At the PBEsol level, ordered CsCd0.5Mg0.5IBr2 (I4/mmm, #139) shows a hole conductivity effective mass (directional harmonic mean) of 0.858 m0.